formula	space group	case	method	remark	result
Al1 O3 Y1	P3m1	-	PBE	-	electron effective mass 0.40 m₀
BeCdZnTe3	P3m1	-	HSE06@PBE	-	calculated lowest direct band-gap energy E_dir 2.066 eV
AgCuAl2	Fm-3m	on the lattice of RhCuAl2	r2SCAN	-	density of electronic states g(E) within roughly 0.2 eV on either side of the Fermi level 0.290 states/eV per atom; average v_F 8.130 10⁵ m/s
Cd1 In2	Fm-3m	-	r2SCAN	-	mean atomic volume 27.0 Å^3/atom
Cu1 Ga2 Ir1	P4/mmm	-	PBEsol	-	mean atomic volume 13.4 Å^3/atom
NbC2 (niobium dicarbide)	P6/mmm	-	PBE	-	mean atomic volume 9.0 Å^3/atom
As1 Pt1 Y1	F-43m	-	PBE0	doubtful: the run may have ended in a false, metastable or unconverged electronic or spin state	calculated E_g 0.52 eV
2H-stannic sulfide	P-3m1	-1.5% biaxial strain in the (0001) plane, other dimensions held	LDA	-	electron effective mass 0.31 m₀